r²SCAN+rVV10 predicts that an M-phase (P21/c) Hf0.5Zr0.5O2 (-111) film with 6 layers of metal ions and vacuum on both sides (Hf and Zr in alternate planes, with 2 H2O taken up on each face, doped with 1 Ge for Hf per 44 Å² cell, dopants in the outermost cation layer at the face with the higher vacuum level before doping) (remark: not checked against measurements; includes a lasting rearrangement of the host) has an energy of solution of germanium from rutile GeO2, forming monoclinic HfO2 of 0.483 eV per Ge.